crystal & space group & case & theory & result \\
\hline
PdV$_{2}$O$_{6}$ & C2/m & - & PBEsol+DMFT & maximum long-time d-shell magnetic moment in the paramagnetic phase 0.014 μB; largest instantaneous d-shell moment m$_{inst}$ 1.448 μB \\
Al$_{3}$NAs$_{2}$ & I$\bar{4}$m2 & -1.5% axial strain in the [110] direction & mBEEF & energy relative to the unstrained structure 1.647 meV/atom; uniaxial stress (tension positive) -1.927 GPa \\
NbPt2 & Immm & - & PBEsol & formation energy per atom -0.74 eV atom⁻¹ \\
ZrPdGeSi & Pmn2$_{1}$ & same cell size and shape as ZrNiGeSi & PBEsol & electron-phonon resistivity at 300 K 56.3 micro-ohm cm \\